Computed values

Pt5HgP (space group P4/mmm) by r2SCAN meta-GGA => volume 15.9 Å³/atom
Ho3WB7 (space group Cmcm) by r2SCAN meta-GGA => volume 11.8 Å³/atom
spinel CoFe2O4 (space group Fd-3m) by r²SCAN+U => volume 10.8 Å³/atom
MgZn2P2 (space group P42/nmc) by r²SCAN+rVV10 => volume 19.1 Å³/atom